Calculated properties

Er(0001)/Tm(0001)
functional: r²SCAN+rVV10
interfacial work of separation: 2.75 J/m^2
shortest film–substrate distance: 3.44 Å
contact potential: -0.0121 eV

Al(111)/ZrGeO4(001)
functional: r²SCAN+rVV10
shortest film–substrate distance: 1.87 Å
interface dipole: 0.295 eV

rock-salt NbN(100)/ScNiSb(100)
functional: r²SCAN+rVV10
remark: this method failed a lab check: work of separation
interfacial work of separation: 1.72 J/m^2

R-3m Bi2Te3(0001) on R-3m Bi2Te2Se(0001)
functional: r²SCAN+rVV10
interfacial work of separation: 0.306 J/m^2
shortest film–substrate distance: 3.90 Å
interface dipole: 0.00889 eV